PBEsol run on Fe₂ThSi₂ (space group #139), (100) surface, 6.0 Å thick layer finished: work function = 4.17 eV
HSE06 run on Bi2OSF2 (space group Pmc21), (110) surface, 10.3 Å film finished: ionization potential = 7.20 eV
mBEEF run on NiAgK₂Br₆ (space group #148) finished: density of states within about 0.2 eV of the Fermi level = 0.137 states/eV per atom, spin polarisation near the Fermi level = 99.96 %, largest spin moment on one atom = 1.164 μB
PBEsol run on Cd₂OSe (space group #62), (100) surface, 6.0 Å thick layer finished: surface energy = 0.31 J/m²
r2SCAN+rVV10 run on CoSeBr (space group C2/m), sheet, 2 layers finished: electron affinity = 4.70 eV
HSE03 run on LaAuSn (space group P63mc), (11-20) surface, 4.8 Å film (remark: doubtful: it includes the strain energy of another functional's geometry) finished: surface energy = 1.05 J/m²
HSE06 run on SnAg₂BeTe₄ (space group #121) (remark: doubtful) finished: calculated band gap = 0.30 eV
HSE06 run on AgAuZr₂ (space group #99) finished: density of states within about 0.4 eV of the Fermi level = 0.433 states/eV per atom
HSE06 run on RuIrCo4 (space group Amm2) finished: calculated band gap = 0.00 eV
LDA run on Al₂Cs₂P₂S (space group #12), (010) surface, 7.9 Å thick layer (remark: doubtful: it includes the strain energy of another functional's geometry) finished: surface energy = 0.54 J/m²
PBEsol run on AuBaSbTe₃ (space group #11) finished: shear modulus (Hill average) = 18.21 GPa, Young's modulus (Hill average) = 46.19 GPa, Poisson's ratio (Hill average) = 0.268, longitudinal speed of sound in a polycrystal = 2.818 km/s, transverse speed of sound in a polycrystal = 1.587 km/s
WC run on Zn₂CdSe₂Te (space group #8), neutral Va_{Se} (next to 1 Cd and 3 Zn), 36-atom supercell, elemental reference states (remark: doubtful: it includes the strain energy of another functional's geometry) finished: formation energy = 3.29 eV
r2SCAN run on AuPtW (space group #129), (100) surface, 4.2 Å thick layer finished: mean distance to the nearest neighbour = 2.611 Å, distance between the film's outermost nuclei = 3.050 Å, shortest distance between two atoms = 2.407 Å
r2SCAN run on TiSc₂B₆ (space group #162), Hf_{Sc}, 1 in every 12 substituted finished: substitution energy = -0.57 eV
PBEsol run on In₃Rh₂Ti₃ (space group #189), neutral Bᵢ, 24-atom supercell, elemental reference states finished: formation energy = 0.87 eV
r2SCAN run on GST-124, atomically thin sheet (remark: doubtful) finished: electron affinity = 4.72 eV